Calculated properties

formula, system, method, remark, result
cyclic adsorbate cyclo[CCHCHCHCHCH] on a Mo(321) slab, -, rev-vdW-DF2, -, q_Bader(ads) -1.43 e; ΔΦ_ads at an area of 1.11 nm² per adsorbate -0.41 eV; highest harmonic vibrational frequency of the adsorbate 3076 cm⁻¹
SiH3(NMe2) adsorbed on bare GaAs(110), associative (non-dissociative) adsorption at 0.74 nm⁻², r2SCAN+rVV10, -, "total Bader charge summed over the adsorbate atoms, net of nuclear charge 0.06 e; vacuum-level change caused by the adsorbate -0.78 eV"
PH3 on the hydroxylated (0001) face of alpha-phase Al2O3 bearing 15.3 bridging OH nm⁻², associative (non-dissociative) adsorption at 0.73 nm⁻², r2SCAN+rVV10, -, "total Bader charge summed over the adsorbate atoms, net of nuclear charge 0.01 e; vacuum-level change caused by the adsorbate 0.03 eV"
Hf(OtBu)4 adsorbed on bare TiN(100), associative (non-dissociative) adsorption at 0.56 nm⁻², r2SCAN+rVV10, -, "total Bader charge summed over the adsorbate atoms, net of nuclear charge -0.58 e; change in surface work function due to the adsorbate -0.78 eV"
adsorbed MoO2Cl2 on an unsupported WS2 monolayer, associative (non-dissociative) adsorption at 0.72 nm⁻², r2SCAN+rVV10, -, "total Bader charge summed over the adsorbate atoms, net of nuclear charge -0.02 e; vacuum-level change caused by the adsorbate 0.15 eV"
H2O on a-Si3N4 with 4.3 NH2 and 4.3 NH per nm², associative (non-dissociative) adsorption at 0.86 nm⁻², r2SCAN+rVV10, "one small patch, and a learned potential made the glass; the surface is metastable, as it has a lower form", "total Bader charge summed over the adsorbate atoms, net of nuclear charge -0.06 e; vacuum-level change caused by the adsorbate 0.36 eV"
adsorbed CHF3 on an unsupported MoS2 monolayer, associative (non-dissociative) adsorption at 0.72 nm⁻², r2SCAN+rVV10, -, "total Bader charge summed over the adsorbate atoms, net of nuclear charge -0.02 e; vacuum-level change caused by the adsorbate 0.21 eV"
SiH4 on the (111) surface of rhodium precovered with 4.0 chlorine atoms per nm², surface cell area 1.01 nm², rev-vdW-DF2, an adsorbed state may be short-lived; it may split as it lands, q_Bader(ads) 0.10 e; ΔΦ (after minus before adsorption) -0.34 eV; highest harmonic vibrational frequency of the adsorbate 2204 cm⁻¹
"GaEt3 adsorbed on chlorinated monoclinic HfO2(-111), with 2.3 terminal Cl and 6.9 bridging Cl per nm²", associative (non-dissociative) adsorption at 0.76 nm⁻², r2SCAN+rVV10, -, "total Bader charge summed over the adsorbate atoms, net of nuclear charge -0.01 e; vacuum-level change caused by the adsorbate 0.13 eV"
Ru(0001) with adsorbed SiH2 and no other surface species or termination layer, associative (non-dissociative) adsorption at 0.99 nm⁻², r2SCAN+rVV10, "partly dissociated, with a bond stretched by over 18%; at best metastable, as a reacted form is lower in r2SCAN+rVV10", "total Bader charge summed over the adsorbate atoms, net of nuclear charge 0.32 e; change in surface work function due to the adsorbate -0.17 eV"
Ir(MeCp)(cod) adsorbed on Ir(211) precovered with 7.7 O per nm², "1.82 nm² cell, cod: 1,5-cyclooctadiene", rev-vdW-DF2, an adsorbed state may be short-lived, q_Bader(ads) 0.73 e; ΔΦ (after minus before adsorption) -1.78 eV; highest harmonic vibrational frequency of the adsorbate 3135 cm⁻¹
"aniline adsorbed on θ-TaN(0001), with a full layer of NH in the places of the next N", "coverage 1.12 per nm², intact", r2SCAN+rVV10, an idealized termination, "total Bader charge summed over the adsorbate atoms, net of nuclear charge 0.01 e; change in surface work function due to the adsorbate 0.38 eV"